DFT results

When a sheet of WS2 is calculated with DFT (PBE), the conduction band minimum below the vacuum level is 3.91 eV.
When AlCo₂Si₂ (P-3m1, No. 164) is calculated with PW91, the D(E) averaged from about 0.4 eV below to about 0.4 eV above E_F is 0.333 states/eV per atom.
When SnPb2GeSi8 (Cm) is calculated with MACE-MPA-0 (machine-learned potential), the ΔH_f is 0.22 eV/atom.
In the lab, Ni (fcc, Fm-3m) shows a mean surface energy of 2.27 J/m² (best value, extrapolated to 0 K). We ran EAM (force field) on the (001) surface plane of fcc Ni (t_film = 6.9 Å) and found that its specific surface energy is 1.87 J/m².
We ran DFT (PBE) on AgBrCl₃Li₃ (I4mm, No. 107) and found that its directional harmonic mean hole mass ⟨1/m_h*⟩⁻¹ is 1.375 m₀, its Hill-averaged shear modulus G_H is 10.06 GPa, its Young's modulus E in the Hill approximation is 26.77 GPa, its elastic tensor component C11 is 42.94 GPa and its elastic tensor component C12 is 27.85 GPa.
We ran r2SCAN meta-GGA on the N_{O} defect in rutile O₂Ti (1 in every 16 substituted) and found that its a-axis lattice constant is 4.609 Å, its lattice parameter c is 2.964 Å, its average distance from the impurity site to the 3 nearest atoms is 2.014 Å and its ΔV/V (per-atom volumes) is 0.891 %.
When the (100) surface plane of Al₆As₂P₃Sb (C2, No. 5) (t_film = 12.0 Å) is calculated with DFT (PBEsol), the nearest-neighbor distance averaged over all atoms is 2.399 Å, the vertical distance between the film's topmost and bottommost nuclei is 10.56 Å and the closest atom–atom distance is 2.340 Å.
We ran r2SCAN meta-GGA on the Ga_{Al} defect in B20 AlPt (12.5% Ga-doped) and found that its D(E) averaged from about 0.4 eV below to about 0.4 eV above E_F is 0.163 states/eV per atom.
When the (100) surface plane of Ge₂Si₂TaTi (C2, No. 5) (t_film = 4.3 Å) is calculated with r2SCAN meta-GGA, the nearest-neighbor distance averaged over all atoms is 2.583 Å, the vertical distance between the film's topmost and bottommost nuclei is 3.112 Å and the closest atom–atom distance is 2.554 Å.
We ran WC on the (100) surface plane of Ge₂MoSi₂W (C2/m, No. 12) (t_film = 4.0 Å) and found that its vacuum work function is 4.53 eV.
We ran MACE-MPA-0 (machine-learned potential) on Li16Nb2N8O (R-3) and found that its ΔH_f is -0.92 eV/atom.
When the (100) surface plane of C₂GeSi₃ (Imm2, No. 44) (t_film = 9.6 Å) is calculated with PET-OMAD-S (machine-learned potential), the specific surface energy is 1.57 J/m².